Compound & Symmetry & Method & Mean distance from the Ir site to its first shell of neighbours [Å] \\
\hline
Ir₅NiSi₆ & C2/m & GGA-PBEsol & 2.836 \\
Al₄CuIr₃ & P2/m & r²SCAN & 2.700 \\